Computed values

monoclinic HfO2 (P2_1/c), Mo_i center, net spin 1 μB at charge -3 and 0 μB at charge -4 | HSE (remark: one charge is never the lowest (negative U)) | mass-weighted displacement ΔQ between the charge states (-3/-4) 5.75 amu^½ Å | largest displacement of an atom between the charge states (-3/-4) 0.38 Å